DFT results

Cd on Ga's site next to Fe on Ga's site in wurtzite GaN (P63mc) (charge -1, spin 5/2, about Cs symmetry, nucleus: Fe with 4 N at 1.90 to 1.99 Å, part of the defect and with the most spin) was studied in r²SCAN on HSE06 geometries, where its net spin on the atom (in its Voronoi cell) equals 3.970 electrons.
the reaction Hf(NH)F* → HfF* + NH* on Hf/N-terminated HfN(100) was studied in RPBE//rev-vdW-DF2 (remark: the saddle has no imaginary mode on a rigid slab), where its activation barrier from the adsorbed reactant equals 2.60 eV.